Calculated properties

| Compound | Symmetry | Case | Functional | Remark | Electron affinity [eV] |
|---|---|---|---|---|---|
| K2BC3N3 | Fdd2, No. 43 | (010) slab, 10.0 Å film | r2SCAN | - | 1.23 |
| scheelite-type zirconium orthogermanate | - | (101) slab, 13.3 Å film | r2SCAN | - | 2.37 |
| strontium orthogermanate (Sr2GeO4) | P21/m, No. 11 | (100) slab, 10.8 Å film | PBEsol | - | 2.45 |
| FrLiMgTe2 | I-4m2, No. 119 | (100) slab, 6.9 Å film | HISS | doubtful: the cells may differ in a second way, such as a distortion that only some of them made, so their differences needn't come from the stated change | 2.80 |
| BaAg2SiSe2Te2 | Fmm2, No. 42 | (110) slab, 10.9 Å film | HSE06 | - | 3.51 |
| LiAuH2 | R-3m | (11-20) surface, 7.8 Å film | r2SCAN | - | 3.50 |
| Pb2HgO2Cl2 | C2/m, No. 12 | (110) slab, 11.0 Å film | HSE03 | - | 3.40 |
| In2AlN3 | I-4m2, No. 119 | (100) slab, 5.1 Å film | LDA | - | 4.89 |
| Bi2Ge2O7 | C2/m, No. 12 | (110) slab, 17.0 Å film | r2SCAN+D3(BJ) | - | 3.67 |
| KZn4P3 | R-3m | (11-20) surface, 6.0 Å film | PBEsol | - | 3.85 |
| Pb3Sn2STe4 | R3m, No. 160 | (11-20) slab, 4.4 Å film | r2SCAN | - | 3.49 |
| NaBeP | P-6m2, No. 187 | (11-20) slab, 14.6 Å film | SCAN | - | 3.28 |
| Cd4HgSeTe4 | Cm, No. 8 | (010) slab, 6.8 Å film | PBEsol | - | 3.94 |
| ScIn2AlN4 | I-4 | (100) surface, 12.0 Å film | r2SCAN | - | 5.03 |
| K3In2Br5 | I4/mmm | (110) surface, 9.8 Å film | r2SCAN | - | 2.25 |
| LiCl2 | P-1, No. 2 | (100) slab, 14.0 Å film | r2SCAN | - | 4.16 |
| Cd4ZnS5 | Imm2, No. 44 | (100) slab, 8.1 Å film | r2SCAN | - | 4.06 |
| HgTeCl | - | 2D sheet | HSE06 | - | 3.71 |
| Ba2AuP | R3m, No. 160 | (11-20) slab, 4.6 Å film | BEEF-vdW | - | 2.23 |
| MgBe2N2 | P-3m1, No. 164 | (10-11) slab, 6.8 Å film | HSE06 | - | 1.03 |
| BaPdS2 | - | (110)-oriented film, about 11 Å thick | HSEsol | - | 2.69 |
| BaAgP | P63/mmc, No. 194 | (11-20) slab, 4.4 Å film | HSE06 | - | 2.12 |
| In2Ga3P4As | Imm2, No. 44 | (100) slab, 6.0 Å film | HISS | - | 4.69 |
| HgZn2S2Se | R3m, No. 160 | (11-20) slab, 5.9 Å film | HISS | - | 3.65 |